Calculated properties

BaSrTi2Se6 (P4/mmm) was studied in PBE, where its average DOS within approximately ±0.2 eV of the Fermi level equals 0.374 states/eV per atom.
lutetium nickel borocarbide (I4/mmm) was studied in optB88-vdW, where its average DOS within approximately ±0.2 eV of the Fermi level equals 0.505 states/eV per atom.
fluorite-type PtSn2 was studied in PBEsol, where its average DOS within approximately ±0.2 eV of the Fermi level equals 0.336 states/eV per atom, its average Fermi velocity equals 9.061 10⁵ m/s, its shear modulus (VRH average) equals 26.91 GPa, its isotropic Young's modulus in the Voigt–Reuss–Hill (VRH) scheme equals 74.55 GPa, its C11 equals 151.3 GPa and its C12 equals 86.25 GPa.
CoNiGeSi (Pmmm) (at 12 GPa) was studied in rSCAN, where its average DOS within approximately ±0.2 eV of the Fermi level equals 0.484 states/eV per atom and its average Fermi velocity equals 5.039 10⁵ m/s.
Within LAK, TiIrO4 (Cmmm) is found to have an average DOS within approximately ±0.2 eV of the Fermi level of 0.385 states/eV per atom.
Within rev-vdW-DF2, Sn3SSe5 (P3m1) (on the lattice of Pt3SSe5) is found to have an average DOS within approximately ±0.2 eV of the Fermi level of 0.254 states/eV per atom.
Within PBE, Ti2Nb5 (C2/m) (biaxially strained by +2% in the (001) plane, cell otherwise fixed) is found to have an average DOS within approximately ±0.2 eV of the Fermi level of 1.651 states/eV per atom, a strain energy per atom of 13.98 meV atom⁻¹ and a mean biaxial stress (tension positive) of 6.024 GPa.
RuWCN (P-6m2) (at 6 GPa) was studied in PBEsol, where its average DOS within approximately ±0.2 eV of the Fermi level equals 0.637 states/eV per atom.